Computed values

MnP-type iridium monosilicide (Pnma) by r2SCAN+SOC -> DOS within ~0.2 eV of EF 0.373 states/eV per atom
(010) Al2 As1 P1 surface (Cm), 6.0-Å-thick slab by PBE+D3 -> EA 4.9 eV
Pt1 S2 Se2 Zr1 (P3m1), Br-on-S substitution (next to 3 Zr), 1 out of 8 by r2SCAN+D3(BJ) -> DOS within ~0.4 eV of EF 0.202 states/eV per atom
(11-20) C1 Si3 surface (P3m1), 5.0-Å-thick slab by PBEsol -> DOS within ~0.2 eV of EF 0.432 states/eV per atom
(110) tetragonal silicon disulfide surface, 7.6-Å-thick slab by PBE0@PBE -> calculated direct gap Eg,dir 4.180 eV
(010) Mo1 N2 Ti3 surface (Imm2), 6.2-Å-thick slab by PBEsol -> γ_surf 2.1 J m-2
In3NPAs (P3m1), (11-20) surface, 4.0 Å film by PBE -> γ_surf 0.3 J m-2
AlP (Pa-3), neutral P vacancy, 32-atom cell, Al-rich by RPBE (remark: doubtful: it includes the strain energy of another functional's geometry) -> formation enthalpy 2.1 eV
(11-20) Ba1 Na2 S2 surface (P-3m1), 6.8-Å-thick slab by PBE -> ionisation energy 4.1 eV
Cd2 Te3 Zn1 (Imm2) by PBEsol -> unit-cell parameter a 4.478 Å, lattice parameter b 13.46 Å, lattice constant c 6.367 Å, density 5.823 g/cm3, average nearest-neighbor distance 2.691 Å, shortest interatomic distance 2.628 Å
hexagonal gallium telluride (P6_3/mmc), sheet, 2L by PBE+D3 -> ionisation energy 4.9 eV [expt.: GaTe (C2/m): ionisation energy = 4.95 eV]
Ge5 N8 Si1 (F-43m), Al-on-Ge substitution (4-fold site), 1 out of 10 by PBEsol -> unit-cell parameter a 8.159 Å, average distance from the dopant site to its 4 nearest neighbors 1.890 Å, relative variation of the volume per atom 0.287 %